With HSE06, we obtain for the (110) face of lanthanum fluoride molybdate (C2/m) (top layer a half layer of O, then a half layer of O and Mo, from the bulk band edges) an IP of 9.46 eV.
With r2SCAN+U, we obtain for the (021) surface of KBaFeO3 (Cmce) (ending in Ba over O, from the bulk band edges) an IP of 3.44 eV.
With HSE06, we obtain for the (101) surface of LiBrO4·H2O (C2/c) (ending in half a plane of O over half a plane of O and H, from the bulk band edges) an IP of 9.54 eV.
Calculations on the (100) face of BaBiBS₄ (C2/m) (top layer S, then Bi, from the bulk band edges) with HSE06 yield an IP of 5.86 eV.
With HSE06, we obtain for the (001) surface of SnTe (Pnma) (ending in Sn over Te, from the bulk band edges) an IP of 4.33 eV.
With HSE06, we obtain for the (101̄0) face of Mn₂TiO₆ (P3̄1m) (top layer a half layer of MnO₂, then a half layer of MnO₂ and TiO₂, from the bulk band edges) an IP of 8.21 eV.
Calculations on the (010) surface of CuV3O8 (P-1) (ending in VO over O, from the bulk band edges) with r2SCAN yield an IP of 6.35 eV.
Calculations on the (210) face of ordered In₀.₇₅Al₀.₂₅Sb (P4̄3m) (top layer a half layer of In, then Sb, from the bulk band edges) with HSE06 yield an IP of 4.78 eV.
Calculations on the (010) face of ordered Sr₀.₅Ca₀.₅CO₃ (Pmc2₁) (top layer O, then 2 O, from the bulk band edges) with HSE06 yield an IP of 7.13 eV.
With r2SCAN+rVV10, we obtain for the (0001) face of molybdenum sulfide selenide (P6̄m2) (top layer S, then Mo, from the bulk band edges) an IP of 5.40 eV.
Calculations on the (110) face of silicon triboride (Imma) (top layer a half layer of B, then Si and 2 B, from the bulk band edges) with HSE06 yield an IP of 5.56 eV.
Calculations on the (101̄0) face of phase II cesium nitrate (top layer O, then O and O, from the bulk band edges) with r2SCAN yield an IP of 6.21 eV.
With r2SCAN, we obtain for the (100) face of MoSb₂O₆ (P1̄) (top layer Sb, then O and O, from the bulk band edges) an IP of 5.88 eV.
Calculations on the (010) face of Al₂HfO₅ (Cmcm) (top layer 2 O, then 2 Al, from the bulk band edges) with HSE06 yield an IP of 9.38 eV.
Calculations on the (210) surface of tetragonal perovskite TiSnO3 (P4mm) (ending in half a plane of SnO over TiO2, from the bulk band edges) with r2SCAN yield an IP of 5.38 eV.
Calculations on the (110) surface of In2GeSe (I-42d) (ending in In over GeSe, from the bulk band edges) with r2SCAN+rVV10 yield an IP of 5.04 eV.
Calculations on the (100) face of SmEr₃S₆ (P2₁/m) (top layer S, then Er, from the bulk band edges) with HSE06 (remark: 4f levels left out) yield an IP of 5.66 eV.
Calculations on the (101̄1) face of Rb₄CdBr₆ (R3̄c) (top layer a half layer of Cd, then Br, from the bulk band edges) with r2SCAN+rVV10 yield an IP of 7.11 eV.
Calculations on the (001) face of Ag₂CdGeTe₂Se₂ (C2) (top layer a half layer of Cd, then Te, from the bulk band edges) with r2SCAN+rVV10 yield an IP of 5.23 eV.
Calculations on the (0001) face of Bi₆MnSe₁₀ (R3̄m) (top layer Se, then Bi, Se, Bi, Se, Se, Bi and Se, from the bulk band edges) with r2SCAN+rVV10 yield an IP of 5.63 eV.
With HSE06, we obtain for the (001) face of Sr₂Ca₂As₂O (I4/mmm) (top layer Sr, then As, from the bulk band edges) an IP of 3.29 eV.
Calculations on the (31-1) surface of SbS2 (C2/m) (ending in S over Sb, from the bulk band edges) with HSE06 yield an IP of 5.55 eV.
Calculations on the (0001) face of NaDySe₂ (R3̄m) (top layer a half layer of Na, then Se, from the bulk band edges) with HSE06 (remark: 4f levels left out) yield an IP of 3.58 eV.
With HSE06, we obtain for the (101) face of AgCd₂InS₄ (I4̄2m) (top layer a half layer of Ag, then S, from the bulk band edges) an IP of 6.46 eV.